At the r²SCAN+U shifted to the HSE06 gap level, KCeBr$_{3}$ (C2/m) shows a 589 nm absorption coefficient due to k-conserving transitions of 6.6 per μm and an ideal solar cell efficiency for a 0.5 μm thick absorber with direct absorption only of 23.1 %.
At the r²SCAN+rVV10 shifted to the HSE06 gap level, Cs$_{2}$Te$_{3}$ (Cmc2$_{1}$) shows a 589 nm absorption coefficient due to k-conserving transitions of 21 per μm.